Simulation summary

Crystal; Space group; System; Method; Frequency of the lowest Γ-point optical mode (negative values denote imaginary frequencies) [1/cm]
tetragonal W2C (tungsten carbide); I4/mcm, #140; -; HSE12s; 109.7
orthorhombic VPd intermetallic; Pmma, #51; uniaxial strain ∥ [100]: +0.75%; r2SCAN; 44.56